Crystal & Space group & Method & Electrons per atom (filled shells, Rb 4p) & Band centre from the valence band top (filled shells, Rb 4p) [eV] & Electrons per atom (filled shells, Cu 3d) & Band centre from the valence band top (filled shells, Cu 3d) [eV] & Electrons per atom (filled shells, P 3p) & Band centre from the valence band top (filled shells, P 3p) [eV] \\
\hline
Rb$_3$Na$_2$CuP$_2$ & P6$_3$/mmc & r2SCAN+rVV10 & 6.0 & -12.23 & 9.8 & -2.28 & 4.7 & -1.29 \\